Simulation summary

Crystal, Case, Theory, Remark, Result
β-phase Si₃N₄(0001) covered by 6.0 OH and 6.0 NH per nm², "bis(ethylcyclopentadienyl)ruthenium adsorbed on a full inhibitor layer of (dimethylamino)trimethylsilane (bound by SiMe3(NMe2) + H* → SiC3H9* + C2H7N; 2.0 per nm²), less one molecule per cell,, slab cell with a surface area of 1.50 nm²", transition-state theory on HSE06-D3(BJ)//r²SCAN+rVV10, not checked against measurements; the slab has a lower form; with estimated vibrations, "activation energy for molecular desorption from the Arrhenius equation at 250 °C 1.06 eV; 150 °C rate constant for desorption as the intact molecule, as log10(k/s⁻¹) 5.6; 250 °C rate constant for desorption as the intact molecule, as log10(k/s⁻¹) 8.1; 350 °C rate constant for desorption as the intact molecule, as log10(k/s⁻¹) 9.7"
"methylated a-SiO₂ slab modeling SiOCH, bearing 2.8 Si-CH₃ groups and 1.4 OH groups per nm²", "B2H6 adsorbed, slab cell with a surface area of 1.45 nm²", transition-state theory on HSE06-D3(BJ)//r²SCAN+rVV10, not checked against measurements; one patch of a glass that a learned potential made; the slab may have a lower form, "activation energy for molecular desorption from the Arrhenius equation at 250 °C 0.35 eV; 150 °C rate constant for desorption as the intact molecule, as log10(k/s⁻¹) 10.5; 250 °C rate constant for desorption as the intact molecule, as log10(k/s⁻¹) 11.3; 350 °C rate constant for desorption as the intact molecule, as log10(k/s⁻¹) 11.9; 450 °C rate constant for desorption as the intact molecule, as log10(k/s⁻¹) 12.2"
amorphous Al₂O₃ film surface with an areal OH density of 7.2/nm², "(1,3-cyclohexadiene)(p-cymene)ruthenium adsorbed, slab cell with a surface area of 1.11 nm²", transition-state theory on rev-vdW-DF2//r²SCAN+rVV10, not checked against measurements; includes a surface proton's move; one patch of a glass that a learned potential made; the slab has a lower form, "activation energy for molecular desorption from the Arrhenius equation at 250 °C 0.97 eV; 150 °C rate constant for desorption as the intact molecule, as log10(k/s⁻¹) 7.0; 250 °C rate constant for desorption as the intact molecule, as log10(k/s⁻¹) 9.2; 350 °C rate constant for desorption as the intact molecule, as log10(k/s⁻¹) 10.7; 450 °C rate constant for desorption as the intact molecule, as log10(k/s⁻¹) 11.7"
clean tungsten (110) surface, "bis(diethylamino)silane adsorbed on a full inhibitor layer of butanethiol (bound by BuSH → C4H9* + S* + ½ H2; 2.7 per nm²), slab cell with a surface area of 1.48 nm²", transition-state theory on optB88-vdW//r²SCAN+rVV10, not checked against measurements; with estimated vibrations, "activation energy for molecular desorption from the Arrhenius equation at 250 °C 1.03 eV; 150 °C rate constant for desorption as the intact molecule, as log10(k/s⁻¹) 6.6; 250 °C rate constant for desorption as the intact molecule, as log10(k/s⁻¹) 9.0; 350 °C rate constant for desorption as the intact molecule, as log10(k/s⁻¹) 10.5"
clean ruthenium (0001) surface, "ethanethiol adsorbed, slab cell with a surface area of 1.01 nm²", transition-state theory on optB88-vdW//r²SCAN+rVV10, not checked against measurements, "activation energy for molecular desorption from the Arrhenius equation at 250 °C 1.51 eV; 150 °C rate constant for desorption as the intact molecule, as log10(k/s⁻¹) -0.7; 250 °C rate constant for desorption as the intact molecule, as log10(k/s⁻¹) 2.8; 350 °C rate constant for desorption as the intact molecule, as log10(k/s⁻¹) 5.1; 450 °C rate constant for desorption as the intact molecule, as log10(k/s⁻¹) 6.8"